[r²SCAN, from the Fermi surface] Hf3Sn [P63/mmc]: directionally averaged Drude plasma energy = 3.19 eV
[r²SCAN] Fe3O2(O2)3 [R-3m], (10-14) surface: specific surface energy = 0.47 J m-2